We ran HSE06//r2SCAN+rVV10 on the reaction O(surface) + Br2(g) → 2 Br(surface) + 1/2 O2(g) on originally bare rutile-type GeO2(110) slab with 0.9 O nm⁻² removed and 2 Br added in place of each (1.07 nm² cell) (remark: not checked against measurements; sensitive to the slab's thickness) and found that its mean reaction energy (from zero up to this coverage) is 0.59 eV.
When the reaction RuCl4* + H* → RuCl3* + HCl* on Al-terminated RuAl(100) precovered with 16.7 H per nm² (1.07 nm² cell) is calculated with harmonic transition-state theory on RPBE//rev-vdW-DF2 (remark: the layer rearranges into a higher form than its reference, and a lower one may exist; it may split as it lands; the barrier may be too high, as the path starts above the reactants' lowest state; only an estimate, as no saddle converged; may be too fast, as any rise to the separated fragments isn't counted; further bonds break past the saddle), the log10 of the forward rate constant in s⁻¹ (200 °C, per site at unit coverages) is -29.9, the log10 of the forward rate constant in s⁻¹ (300 °C, per site at unit coverages) is -22.4 and the log10 of the forward rate constant in s⁻¹ (400 °C, per site at unit coverages) is -17.1.
When the Al_Hf-Li_i associate in monoclinic HfO2 in P21/c (charge +1, spin 1/2, about C1 symmetry, nucleus: Al with 5 O at 1.82 to 1.95 Å and 1 Li at 2.41 Å, part of the defect, 1.9 Å from the atom with the most spin) is calculated with PBEsol on HSE06 geometries, the quadrupole coupling eQVzz/h of ²⁷Al is 4.51 MHz and the net spin on the atom (in its Voronoi cell) is -0.004 electrons.
When a Co atom (bonded to H, 4 C and Co, and to Rh of the surface) of intact adsorbed dicobalt hexacarbonyl tert-butylacetylene on pristine Rh(111) (coverage 1.01 per nm²) is calculated with PBEsol ΔSCF on r2SCAN+rVV10 geometries (remark: its lab check passed, but had no case like this; partly dissociated, with a bond stretched by over 18%; its calibration, in a metal, may not carry over; at best metastable, as a reacted form is lower; less sure for a transition metal in a compound), the core-level Co 2p3/2 binding energy (from the Fermi level, calibrated to one measured line) is 778.89 eV.
We ran HSE06 hybrid DFT on the N_Ge-N_Ge associate in diamond-cubic Ge (in its lowest form at each charge) and found that its change in formation energy at a hydrostatic volume change of -1.5% (charge 0) is -275 meV, its change in formation energy at a hydrostatic volume change of +1.5% (charge 0) is 259 meV, its change in formation energy at -2% biaxial strain in the (001) plane in the most favourable orientation (charge 0) is -513 meV, its change in formation energy at +2% biaxial strain in the (001) plane in the most favourable orientation (charge 0) is 420 meV, its change in formation energy at -1% strain under uniaxial stress along [110] in the most favourable orientation (charge 0) is -221 meV and its change in formation energy at +1% strain under uniaxial stress along [110] in the most favourable orientation (charge 0) is 6 meV.
We ran DD-PBE0 on HSE06 geometries on the Al_Si-Al_Si associate in zircon (ZrSiO4) (charge -1, spin 1/2, about Cs symmetry, nucleus: Al with 4 O at 1.70 to 1.81 Å, part of the defect, 1.81 Å from the atom with the most spin) (remark: this charge is never the stable one; the isotropic part lacks core polarization) and found that its isotropic ²⁷Al hyperfine coupling a is -21.5 MHz and its axial ²⁷Al hyperfine coupling b (A∥ = a + 2b) is 1.42 MHz.
When the first transition state in the aqueous cleavage of the Ge-O bond of Ge(OH)F2-OSiH3 (a cluster model of SiGe's oxide) by HF with H3O⁺ (3 further explicit waters, etchant at 1 mol/L, its parts already together, associative path; at this point: Ge-F forms and H transfer) is calculated with ωB97M-V/SMD//B3LYP-D4, the Ge-O Wiberg bond order (bond to the leaving group) is 0.81, the intrinsic atomic orbital charge on the central Ge is 1.91 e, the intrinsic atomic orbital charge on the leaving O is -0.96 e and the Ge-F Wiberg bond order (forming bond) is 0.08.
We ran harmonic transition-state theory on rev-vdW-DF2 on the reaction Sc(Me-amd)Cp2* → Sc(CH3NC(CH3)NCH2)Cp2* + H* on Sc/Si-terminated ScSi(010) (axes c < a < b) (Me-amd: N,N'-dimethylacetamidinate) (remark: this method missed its lab check on barriers; an adsorbate's ring lies on the surface, and has nearly left its metal; further bonds break past the saddle) and found that its log10 of the forward rate constant in s⁻¹ (200 °C) is 3.8, its log10 of the forward rate constant in s⁻¹ (300 °C) is 5.5, its log10 of the forward rate constant in s⁻¹ (400 °C) is 6.6 and its log10 of the backward rate constant in s⁻¹ (300 °C, per site at unit coverages) is 3.8.
We ran RPBE//rev-vdW-DF2 on *HCHO → *CH2 + *O on CH2CHCHCH2*-precovered Ru(0001), 2.0 CH2CHCHCH2* nm⁻² (1.02 nm² cell) (remark: any barrier to entering the layer is left out) and found that its energy of the transition state relative to the gas-phase reactant is 0.36 eV.
When the SiH3N(CH3)2 adsorbate on the Si termination of NbSi2(10-12) with an existing CH3 adlayer (7.8 CH3 nm⁻²) (1.53 nm² cell) is calculated with RPBE//rev-vdW-DF2 (remark: the same calculation in rev-vdW-DF2 missed its lab check on clean surfaces; the surface itself rearranges; may include a further rebuilding of the surface), the adsorption energy (negative if bound) is 0.09 eV.
When gaseous GeCl3(NEt2) (name: trichloro(diethylamino)germane) is calculated with binary-encounter-Bethe (BEB) theory on G0W0 levels//ωB97X-D3(BJ) (remark: this method missed its lab check), the peak total electron-impact ionization cross section is 26.8 Å².
We ran r2SCAN meta-GGA on a Zn atom (bonded to 4 O; 3.14 Å from the defect) at an O vacancy with one H 2.4 Å away (charge -1; as H on metal; the missing O was bonded to 2 In and 2 Zn; the metals nearest to the vacant site are In at 1.8 Å, Zn at 2.2 Å, In at 2.4 Å, Zn at 2.4 Å and Zn at 3.5 Å) in non-crystalline In-Zn oxide of metal composition In:Zn = 1:2 (remark: such values missed their lab check; a learned potential made the glass; it may ionize in a larger cell; metals trap two of the electrons, and in HSE06 such forms are almost never as stable as charge +1; the sign means little, as η is near 1) and found that its quadrupole coupling C_Q of ⁶⁷Zn is -18.5 MHz and its field-gradient asymmetry η is 0.98.